First-principles data

NbO (Pm-3m), +1% strain along [111], no Poisson relaxation
functional: PBEsol
min. optical phonon freq. at Γ (imag. as negative): 157.8 cm⁻¹

NbTaSi3C5 (P3m1)
functional: PET-OMat-S (machine-learned potential)
min. optical phonon freq. at Γ (imag. as negative): 62.96 cm⁻¹

Nb6TaTi (Amm2)
functional: PBEsol
min. optical phonon freq. at Γ (imag. as negative): 102.6 cm⁻¹
e-ph coupling constant: 1.379
mean free path le of conduction electrons at 300 K: 1.707 nm

MgRhF6 (R-3)
functional: PBEsol
min. optical phonon freq. at Γ (imag. as negative): 112.8 cm⁻¹

Ir2LaCa (Fm-3m)
functional: PBEsol
min. optical phonon freq. at Γ (imag. as negative): 78.53 cm⁻¹

AuV2C (R3m)
functional: PBEsol
min. optical phonon freq. at Γ (imag. as negative): 103.3 cm⁻¹
basal-plane ρe-ph at 300 K: 18.89 μΩ·cm
phonon-limited electrical resistivity ρc at 300 K: 26.03 μΩ·cm
e-ph coupling constant: 0.286
mean free path le of conduction electrons at 300 K: 6.334 nm

ZnAg3CuHf (R3m)
functional: HSE06
min. optical phonon freq. at Γ (imag. as negative): -32.79 cm⁻¹

Zr3SSe5 (P3m1)
functional: rVV10
min. optical phonon freq. at Γ (imag. as negative): 21.45 cm⁻¹

Sc2Y2Se3S (Pm), -3% (001) biaxial strain, out-of-plane dimension fixed
functional: r²SCAN
min. optical phonon freq. at Γ (imag. as negative): 102.9 cm⁻¹

Cu2CdSnS2Te2 (Fmm2)
functional: r²SCAN
min. optical phonon freq. at Γ (imag. as negative): 47.37 cm⁻¹

GaAlRu2 (P4/mmm)
functional: PBEsol
min. optical phonon freq. at Γ (imag. as negative): 94.14 cm⁻¹

TaNb2 (C2/m), under uniaxial strain of +1% in the [100] direction
functional: MACE-MPA-0 (machine-learned potential)
min. optical phonon freq. at Γ (imag. as negative): 137.3 cm⁻¹